Simulation summary

MgCd3Ti4N8 (P1); DD-RSH-CAM; calculated band gap E_g: 3.4 eV
Y4AlSe2 (P2_1/m), neutral V_Y (next to 2 Al and 2 Se), 28 atoms/cell; r2SCAN+SOC; density of states within about 0.4 eV of the Fermi energy: 0.657 states/eV per atom
cesium silver iron chloride(110) (Fm-3m), d_slab = 14.3 Å; AM05 (remark: not the ground state); CBM depth below vacuum: 5.4 eV
ε-molybdenum trioxide, Bi_Mo, 12.5% Bi substitution; PBEsol+SOC; total magnetic moment per cell: 1 μ_B; highest atom-resolved orbital moment m_L in absolute value: 0.008 μ_B
YNbN2 (P63/mmc); GGA-PBEsol; bulk modulus K: 253 GPa
Y4CuIn (P2_1/m), Sr_Y (12-fold site), on 1 of 16 sublattice sites; r2SCAN meta-GGA; cell length a: 5.338 Å; lattice constant b: 7.201 Å; c-axis lattice parameter: 8.719 Å; average distance from the dopant site to its 12 nearest neighbors: 3.520 Å; relative variation of the volume per atom: 1.793 %
Pb5STe4 (R-3m); vdW-DF3-opt1 (remark: doubtful: it includes the strain energy of another functional's geometry); formation enthalpy: -0.4 eV atom⁻¹
Y6Cu6In2Ge (C2/m); PET-OMAD-S (machine-learned potential); speed of sound (shear waves, polycrystal): 2.023 km s⁻¹; Debye temperature Θ_D from the average sound velocity: 249.0 K
RbAu2PSe4 (I222); r2SCAN+D3(BJ)-ATM; formation enthalpy: -0.4 eV atom⁻¹
In5PAs3Sb (Imm2), (100) surface, 8.7 Å film; HSEsol (remark: doubtful: it includes the strain energy of another functional's geometry); E_surf: 0.6 J/m^2
ZrMo6P4 (P-6m2); GGA-PBEsol; calculated density: 8.204 g/cm3; mean nearest-neighbour distance: 2.480 Å; cell length a: 7.553 Å; c-axis lattice parameter: 3.240 Å; mean bond length at the Mo site for 4-fold coordination: 2.456 Å
Fe11Si5 (Pm-3m), Sn_Fe (next to 8 Fe), 9.09% Sn substitution; rVV10; density of states within about 0.4 eV of the Fermi energy: 0.673 states/eV per atom; near-E_F spin polarization: 38.51 %; total magnetic moment per cell: 8.215 μ_B; maximum site-projected spin moment: 2.655 μ_B
AgNCO (P2_1/m); r2SCAN+D3(BJ); direction-averaged hole mass m_h (harmonic mean): 1.605 m_0
SnGeSi6 (Pmm2), neutral V_Ge, 32-atom supercell, referenced to the pure elements; HSE06 hybrid DFT (remark: doubtful: it includes the strain energy of another functional's geometry); defect formation enthalpy ΔH_f: 4.2 eV
Ti2VC(11-20) (P6_3/mmc), d_slab = 7.3 Å; vdW-DF3-opt2 (remark: doubtful: it includes the strain energy of another functional's geometry); E_surf: 2.3 J/m^2
Al6P4AsSb (Pm), neutral V_As, 48-atom supercell, referenced to the pure elements; r2SCAN+rVV10 (remark: doubtful: it includes the strain energy of another functional's geometry); defect formation enthalpy ΔH_f: 4.4 eV
WPd2 (I4/mmm), neutral V_Pd, 27-atom supercell, Pd-rich conditions; PET-OMat-S (machine-learned potential); defect formation enthalpy ΔH_f: 2.2 eV
ScAlTa2O8(010) (Cmmm), d_slab = 10.1 Å; HSE06 hybrid DFT; ionization energy: 8.0 eV
ScTa2Ru (Immm); r2SCAN+SOC; formation enthalpy: -0.3 eV atom⁻¹
Ta2Nb2CN (P3m1); BEEF-vdW; density of states within about 0.2 eV of the Fermi energy: 0.397 states/eV per atom
CoPt2O6(11-20) (P-31m), d_slab = 10.2 Å; HISS; maximum site-projected spin moment: 3.196 μ_B
Ba2Pd4ZnIn3 (C222), neutral V_Pd (site 2 of 3), 30 atoms/cell; HSE06 hybrid DFT; density of states within about 0.4 eV of the Fermi energy: 0.450 states/eV per atom
ruthenium(11-20) (R-3m), d_slab = 5.4 Å; GGA-PBEsol; work function Φ: 4.6 eV [experiment: Ru (hexagonal close packed, P63/mmc): work function = 4.71 eV]
TiNb2Ge6(001) (C222), d_slab = 20.3 Å; r2SCAN meta-GGA; calculated band gap E_g: 0.0 eV